First-principles data

## Co (Fm-3m), Mn_Co-C_i pair, 108 atoms in the defect-free supercell
r2SCAN results
remark: not checked against measurements; r2SCAN overstates cobalt's moment
binding energy E_b in the most energetically favorable arrangement identified (positive values indicate attraction): 0.237 eV